{"formula": "Ca1 F4 Mg1", "sg": "C2/c", "case": "neutral Cu_i, 24 atoms per supercell", "xc": "r²SCAN+D3(BJ)", "theoretical widest DOS gap near the Fermi level E_F [eV]": 1.354, "theoretical E_LUMO − E_HOMO [eV]": 0.636}
{"formula": "As2 Sr3", "sg": "C2/m", "xc": "B1WC", "theoretical widest DOS gap near the Fermi level E_F [eV]": 0.828, "theoretical E_LUMO − E_HOMO [eV]": 0.828}